| Formula | System | Theory | Remark | E<sub>F</sub> relative to the CB edge (undoped host, rigid bands, equal number of added electrons) [eV] | N(E<sub>F</sub>) of the undoped host with rigid bands filled to the same electron concentration [per eV per cm³] |
|---|---|---|---|---|---|
| SiGe:P (F-43m, N_P = 8.7×10²⁰ cm⁻³, 3.7% of Ge sites) | chemically ordered alloy, periodic neutral impurities, r2SCAN lattice of the undoped host, spin-orbit coupling neglected | TASK on r2SCAN geometries | not checked against measurements | 0.265 | 5e+21 |
| ZnO:Al (P63mc, [Al] = 1.2×10²¹ cm⁻³, 2.78% of Zn sites) | neutral dopants on a regular lattice, r2SCAN cell of the dopant-free crystal, SOC off | LAK on r2SCAN geometries | not checked against measurements | 1.181 | 2e+21 |
| hydrogen-doped β-Ga<sub>2</sub>O<sub>3</sub> (C2/m) at a doping level of 9.5×10²⁰ cm⁻³ (1.67% of the oxygen sites) | ordered array of neutral impurities, 3 nearest-neighbor Ga of which 1 tetrahedral, pure host's r2SCAN lattice, local symmetry C<sub>s</sub>, spin-orbit coupling neglected | r2SCAN | not checked against measurements; another form is close in energy, and other methods may prefer it | 1.043 | 1.7e+21 |
| SnO<sub>2</sub> (P42/mnm) heavily doped with As to 1.1×10²¹ cm⁻³ (4.17% substitution of Sn) | neutral dopants on a regular lattice, r2SCAN cell of the dopant-free crystal, SOC off | TASK on r2SCAN geometries | not checked against measurements | 1.210 | 1.8e+21 |